Simulation summary

Crystal & Space group & Case & Functional & Remark & Result \\
\hline
the reaction Si3H8* → SiH3SiHSiH3* + H* on Ni/Si-terminated NiSi(111) precovered with 6.9 Cl per nm² & - & 1.16 nm² cell & r²SCAN+rVV10//rev-vdW-DF2 & the same calculation in rev-vdW-DF2 missed its lab check on clean surfaces' barriers; an adsorbed state may be short-lived; no saddle was found on the path & proposed-path barrier height above the adsorbed initial state 0.93 eV \\
cubic CoSi & P2$_{1}$3 & point defect H$_{\mathrm{i}}$, most stable site, H next to 3 Co and 3 Si & DFT-r2SCAN & - & minimum H-Co distance 1.65 angstrom; minimum H-Si distance 2.07 angstrom; distance between the H atom and the closest Co site of the perfect lattice 1.65 angstrom \\
a-HfO$_{2}$ with 6.7 surface OH sites per nm² & - & band of the O-H stretch of weakly hydrogen-bonded OH bonded to two Hf (the lower in wavenumber of 2 such; one mode per cell) at the reacting site before the step O-HfCl3* + H2O → O-HfCl2(OH)* + HCl (earlier: HfCl4 binds at O-H and loses Cl as HCl), 1.2 nm² cell & r²SCAN+rVV10 & one small patch, and a learned potential made the glass & average length of the bonds undergoing the stretching vibration 0.968 angstrom; bond-parallel Cartesian force constant k$_{∥}$ between the two bonded atoms 46.4 eV/Å²; H···Cl H-bond distance 2.56 angstrom \\
cubic NiSi$_{2}$ & Fm$\bar{3}$m & freestanding 1.24 nm (111) film, 12 atomic layers, both faces Si-terminated and cut 0.78 Å above the next Ni layer, with 8 N atoms/nm² adsorbed in an ordered layer on the top face, 300 K, current along [1-21] & DFT-r2SCAN & not checked against measurements; the adsorbed layer is unstable against desorbing as molecules & width-normalised ballistic conductance for a chemical potential shift of -0.2 eV 7.19 G₀/nm; width-normalised ballistic conductance for a chemical potential shift of -0.1 eV 6.95 G₀/nm; width-normalised ballistic conductance for a chemical potential shift of +0.1 eV 6.72 G₀/nm; width-normalised ballistic conductance for a chemical potential shift of +0.2 eV 7.18 G₀/nm \\
decomposition of adsorbed cyclic CH(O)CHCHCHCH to adsorbed cyclopentadienyl and adsorbed atomic oxygen on the (100) surface of iridium & - & - & RPBE//rev-vdW-DF2 & not checked against measurements & reaction energy with each species adsorbed separately -0.81 eV \\
Cl on O's site in amorphous In-Ga oxide (In:Ga = 1:5) & - & mean over sites & HISS & a learned potential made the glass; not checked against measurements & ΔE for filling V_O with ½Cl$_{2}$ (q = 0 → +1, E$_{F}$ = E$_{CBM}$, negative if favorable) -1.46 eV \\
amorphous mixed oxide of indium, gallium and zinc in the atomic proportions 2:1:1 & - & O atom (bonded to 2 In and 2 Zn; 2.09 Å from the defect) at interstitial H (charge -1; as a hydroxyl; nearest metals Ga at 2.2 Å, Zn at 2.3 Å, In at 2.4 Å, In at 3.0 Å and In at 3.0 Å) & DFT-r2SCAN & such values missed their lab check; a learned potential made the glass; it may ionize in a larger cell; metals trap two of the electrons, and in HSE06 such forms are almost never as stable as charge +1; the sign means little, as η is near 1 & ¹⁷O C_Q 2.40 MHz; quadrupolar asymmetry parameter η$_{Q}$ 0.90 \\
V_S–NH complex near the a-Al$_{2}$O$_{3}$/monolayer MoS$_{2}$ interface & - & 1.5 Å into the monolayer MoS2 from interface 1 & HSE06+D3(BJ) & one site in one model; the passivant doesn't stay bonded at the defect & integrated spin density in charge state +2 0.00 μ_B \\
clean Cu(111) & - & surface Cu atom (bonded to H and 9 Cu; 0.1 Å above the adsorbate-free surface's top heavy atom; one of 3 alike) beside the adsorbed product of the step Et* → CH2=CH2* + H* (earlier: Et is adsorbed alone), coverage 1.14 per nm² & RPBE ΔSCF on r²SCAN+rVV10 geometries & the product may have lower forms & Cu 2p3/2 BE (vs. E$_{F}$, one-point calibration to experiment) 932.72 eV; Cu 2p3/2 chemical shift referenced to the substrate's own Cu 2p3/2 line -0.10 eV \\
beta-Ga$_{2}$O$_{3}$ & C2/m & point defect Mn$_{\mathrm{Ga}}$, octahedral Ga site, neutral, 4 unpaired electrons, 1e20 defects/cm³ & PBEsol (partly with r²SCAN force constants) + T-matrix and Boltzmann transport & the same calculation in r2SCAN missed its lab check; leaves out scattering by the defect's spin or reorientation & average rate of phonon scattering by defects at 1.5 THz 1.5 ns⁻¹; average rate of phonon scattering by defects at 2 THz 5.4 ns⁻¹; average rate of phonon scattering by defects at 3 THz 12 ns⁻¹; average rate of phonon scattering by defects at 4 THz 18 ns⁻¹; average rate of phonon scattering by defects at 6 THz 22 ns⁻¹ \\
amorphous In-Ga-Zn oxide (In:Ga:Zn = 3:1:1) & - & O atom (bonded to 3 In and 1 Ga at 1.84 to 2.48 Å), defect-free, quenched sample 5 & LAK on r²SCAN geometries & such values missed their lab check; a learned potential made the glass & ¹⁷O C_Q 3.07 MHz \\
the aqueous conversion of [Zn(C2H3O2)3(H2O)3]⁻ (octahedral, singlet, ligand bound by 3 carboxyl O) to [Zn(C2H3O2)3]⁻ (octahedral, singlet, ligand bound by 6 carboxyl O) & - & balanced by liquid water; ligand, in any protonation state: acetate & LC-ωPBE-D3(BJ)/SMD//B3LYP-D4 with no outer waters & not checked against measurements & standard Gibbs energy change (ΔG°, 25 °C) -27.2 kJ/mol \\
trigonal HfS$_{2}$ & P$\bar{3}$m1 & 1T polytype, in tension along [10-10], other stresses relaxed & r²SCAN+rVV10 & past the first instability in r2SCAN+rVV10 & minimum acoustic wave modulus ρv_min² (15% strain in tension) 6.2 GPa; minimum acoustic wave modulus ρv_min² (17.5% strain in tension) 5.8 GPa; minimum acoustic wave modulus ρv_min² (20% strain in tension) 4.6 GPa \\
polar orthorhombic Hf$_{0.5}$Zr$_{0.5}$O$_{2}$ (space group 29) with cation-site Ba at 3.12% and compensating O vacancies on 1.56% of the O sublattice & - & (001) film at 0% biaxial strain, one quasi-random Zr16Hf15BaO63 cell, uniform polarization reversal with the polar and spacer layers swapping roles & DFT (LDA) & not checked against measurements & polarisation switching barrier 64.8 meV per formula unit; reaction energy of polarization switching, E$_{final}$ − E$_{initial}$, without dopant rearrangement 29.6 meV per formula unit; P$_{s}$ along c (ΔP/2) 51.8 μC cm⁻² \\
ZrC & Fm-3m & Bi migration by the vacancy mechanism, on Zr's site, paired with a vacancy of Zr & DFT-r2SCAN & this method missed its lab check; an upper bound; a lower path may be missing & Q at fixed vacancy concentration 2.66 eV \\
cubic RuSi & Pm$\bar{3}$m & under a constant hydrostatic pressure of 8 GPa, in shear on (110) along [001], other stresses relaxed, stress and strain counted from the hydrostatic state & DFT-r2SCAN & past the first instability in r2SCAN & change in volume when sheared to 14% strain 1.5 %; change in volume when sheared to 17.5% strain 2.3 %; change in volume when sheared to 21% strain 3.1 %; change in volume when sheared to 24.5% strain 4.0 %; change in volume when sheared to 28% strain 5.0 %; change in volume when sheared to 31.5% strain 6.0 % \\
CNH$_{2}$* → CNH* + H* on Si/Ti-terminated Ti$_{5}$Si$_{3}$(0001) & - & - & harmonic transition-state theory on rev-vdW-DF2 & this method missed its lab check on barriers; the program warned about an electronic state; an adsorbed atom has sunk below the surface; the barrier may be too low, as DFT didn't follow the whole path & log10 of the backward rate constant in site⁻¹ s⁻¹ at 300 °C and unit coverages -8.7 \\
gas-phase dissociative electron attachment e⁻ + ZrCl3(hfac) → ZrCl2(hfac) + Cl⁻ & - & hfac: hexafluoroacetylacetonato & B2GP-PLYP-D3(BJ)//ωB97X-D3(BJ) & not checked against measurements & minimum energy thermochemically required for the reaction at 0 K 0.25 eV \\
H$_{3}$O⁺-assisted aqueous hydrolysis of the Hf-O bond in the Hf silicate cluster Hf(OSiH$_{3}$)$_{2}$(OH)-OSiH$_{3}$ & - & 3 further explicit waters, etchant at 1 mol/L, hydrolysis & ωB97M-V/C-PCM//B3LYP-D4 & this method missed its lab check; the change with temperature is unreliable; the metal has fewer neighbors than in many solids, so may react far more easily than its film; the metal may hold too few waters; ωB97M-V's barriers on metals are below measured ones; forms with a further bridge, which can be much lower, were left out & log10 of the pseudo-first-order Eyring rate constant per bond in s⁻¹ at 80 °C and 1 mol/L etchant 5.4; log10 of the pseudo-first-order Eyring rate constant per bond in s⁻¹ at 160 °C and 1 mol/L etchant 6.7 \\
H$_{2}$PO$_{4}$⁻-induced Si–O scission of Si(NH$_{2}$)$_{3}$-OSiH$_{3}$ (SiON cluster model) in water & - & 3 further explicit waters, etchant at 1 mol/L, associative path & PBE0-D3(BJ)/SMD//B3LYP-D4 & this method missed its lab check & Gibbs free energy of TS4 (Si–O bond formation) relative to the separated reactants at 25 °C 21.2 kJ/mol; Gibbs free energy change from the separated reactants to the fourth intermediate (an adduct) at 25 °C -75.3 kJ/mol; TS5 Gibbs free energy w.r.t. reactants at infinite separation (H transfer, 25 °C) -5.1 kJ/mol; free-energy difference at 25 °C (fifth intermediate, an adduct, minus separated reactants) -31.7 kJ/mol; Gibbs energy of the sixth transition state relative to the separated reactants (Si-O breaks and H transfer, 25 °C) 18.4 kJ/mol; ΔG(separated reactants → product complex) at 25 °C -44.2 kJ/mol \\
outward diffusion of carbon at the ε-TaN(10$\bar{1}$1) surface with N termination & - & 1.2 C atoms/nm², from its most stable site 2.15 to 4.3 Å deep to that up to 2.15 Å deep & BEEF-vdW on rescaled rev-vdW-DF2 geometries & not checked against measurements; metastable, as a structure with a displaced host atom lies lower; the saddle leads to a state with a displaced host atom; not the effective barrier, as the route passes a lower minimum that would trap the atom & transition-state energy relative to the initial state, excluding zero-point energy 0.00 eV \\
C at the grain boundary of a Σ13 (431)[$\bar{1}$11] symmetric tilt bicrystal of bcc W & - & 0.98 solute atoms per nm² & RPBE & the same calculation in r2SCAN missed its lab check & most negative segregation energy among the sites, from the most stable site in bulk W (negative = attractive) -2.08 eV \\
monoclinic ZrO$_{2}$ & - & Sc$_{\mathrm{Zr}}$–Ga$_{\mathrm{Zr}}$ pair, charge -1, spin 1/2, about C1 symmetry, nucleus: O with 3 Zr at 2.05 to 2.20 Å, 2.73 Å from the atom with the most spin & r²SCAN on HSE06 geometries & this charge is never the stable one & atomic spin population (Voronoi partitioning) 0.058 electrons \\
oxygen vacancy near the interface of silicon (001) with HfSiO$_{4}$ & - & 1.2 Å into the amorphous HfSiO4 from interface 2, the lower (001) face of Si against HfSiO4, at a site bonded to 1 Hf + 1 Si & DFT-HSE06 & one site in one model; a metastable level; not converged with the cell's size; a lower structure may be missing; this method missed its lab check & Fermi energy relative to the Si VBM at which charge states +2 and +1 are equally stable 0.02 eV; E$_{c}$ − E(+2/+1), Si 1.11 eV; (+2/+1) charge transition level above the VBM of amorphous HfSiO$_{4}$ 3.33 eV; trap depth below the conduction band of amorphous HfSiO$_{4}$, +2/+1 transition 2.57 eV \\
boron interstitial at the coincident-site interface joining IrAl(110) to the Ta-terminated WC-type TaN(0001) face & - & most stable interstitial site, one solute atom per 1.14 nm², matched at 9:16 surface cells, rotated by 5.9°, TaN strained by -0.4% and -4.2% & DFT-r2SCAN & not checked against measurements; an idealized interface, with no sites tried inside the TaN & segregation energy, E$_{seg}$, with the solute at an interstitial site in bulk IrAl as reference (negative for attraction) -4.22 eV \\
cubic Al$_{4}$Sb$_{3}$As & P$\bar{4}$3m & point defect O$_{\mathrm{i}}$, an ordered alloy & DFT-HSE06 & - & minimum O–Al interatomic distance in charge state +1 1.80 angstrom; minimum O–Al interatomic distance in charge state 0 1.78 angstrom; minimum O–Al interatomic distance in charge state -2 1.86 angstrom \\
N2H4 adsorbed on Rh(111) precovered with 1.3 hfac per nm² & - & 1.57 nm² cell, hfac: hexafluoroacetylacetonate & optB88-vdW//rev-vdW-DF2 & the same calculation in rev-vdW-DF2 missed its lab check on clean surfaces; the clean surface's cell may differ in width & coverage-induced change in adsorption energy from the clean surface (positive if weaker) -0.64 eV \\
amorphous Ga-Zn oxide (Ga:Zn = 1:1) & - & O atom (neighbours Ga at 1.87 Å (which has 4 O), Ga at 1.90 Å (3 O), Zn at 2.05 Å (4 O); 2.06 Å from the defect) at an O vacancy (charge 0; the missing O was bonded to 2 Ga and 1 Zn; nearest metals Ga at 1.4 Å, Zn at 1.9 Å, Ga at 2.0 Å, Ga at 3.3 Å and Ga at 3.4 Å), 1 eV broadening, energy scale calibrated to ZnO's measured peak & LAK with a full core hole on r²SCAN geometries & such values missed their lab check; a learned potential made the glass & O K-edge absorption threshold (taken at a cross-section of 0.25 Mb) 531.57 eV; centroid energy of the O K-edge absorption spectrum between 528 and 548 eV 538.49 eV; X-ray absorption peak energy E$_{p}$ (O K edge, 1st of 2 peaks) 534.7 eV; energy position of oxygen K-edge XANES peak 2 of 2 547.1 eV \\
HfZrO$_{4}$ & Pc & point defect O$_{\mathrm{i}}$, net spin 0 μB at charge +2 and 1 μB at charge +1, in a metastable form at charge +1 & DD-r²SCAN & one charge is never the lowest (negative U); the carrier changes its orbital on the way; the host also self-traps holes; such barriers missed their lab check, and real ones can be far lower & classical thermal barrier for hole capture from the 1D configuration-coordinate model, starting charge state +1 0.17 eV \\
amorphous Ga-Zn oxide (Ga:Zn = 5:1) & - & O atom (bonded to 2 Ga and 1 Zn at 1.85 to 1.96 Å), defect-free, quenched sample 4 & r²SCAN with semicore states & such values missed their lab check; a learned potential made the glass & ¹⁷O C_Q -4.11 MHz \\
2H-MoS2 (P63/mmc) with Ti on 12.5% of the Mo sites (2.3×10²¹ cm⁻³) & - & bulk layered crystal, periodic array of neutral dopants, at the undoped r2SCAN+rVV10 lattice, no spin-orbit coupling & HSE06 on r²SCAN+rVV10 geometries & not checked against measurements; its carriers are neither clearly free nor bound; the valence band edge is ill-defined & energy of the lowest VBM-derived level in the doped crystal relative to the undoped VBM -0.631 eV; Bloch spectral weight of the lowest level of the split VBM 23 %; shift of the second-lowest VBM sublevel (doped − undoped) 0.632 eV; spectral weight of the second-lowest sublevel of the split valence band edge 74 % \\
hexagonal La$_{2}$O$_{3}$ & - & V$_{\mathrm{La}}$–Si$_{\mathrm{La}}$ pair, charge -1, spin 1/2, about C1 symmetry, nucleus: La with 7 O at 2.36 to 2.88 Å, 4.56 Å from the atom with the most spin & DFT-HSE06 & this charge is never the stable one; the isotropic part lacks core polarization & A$_{iso}$(¹³⁹La) 23.9 MHz; anisotropic ¹³⁹La hyperfine coupling constant b (A∥ = a + 2b) 5.41 MHz \\